First-principles data

r2SCAN+rVV10 gives an S atom (bonded to 2 Si of the surface) of adsorbed atomic S on hydrogen-passivated Si(111) surface with one H per outermost Si atom (coverage 0.87 per nm²) (remark: at best metastable, as a reacted form is lower; a bond of the surface opens) a shortest bond length S-Si (to the surface) of 2.10 Å, a longest bond length S-Si (to the surface) of 2.19 Å and a height above the adsorbate-free surface's top heavy atom of 1.2 Å.